{"formula": "ordered ZnS0.5Se0.5", "sg": "P63mc", "xc": "Stillinger-Weber (force field)", "V/N [Å3/atom]": 21.4}
{"formula": "PbSi5N8", "sg": "R-3m", "case": "under biaxial strain of -1.5% in the (0001) plane", "xc": "SevenNet-l3i5 (machine-learned potential)", "V/N [Å3/atom]": 9.5}
{"formula": "Y2InGaS6", "sg": "P-6m2", "xc": "r²SCAN", "V/N [Å3/atom]": 23.7}
{"formula": "SnHfS2Se2", "sg": "P3m1", "case": "under biaxial strain of -1.5% in the (0001) plane", "xc": "r2SCAN+rVV10", "V/N [Å3/atom]": 23.7}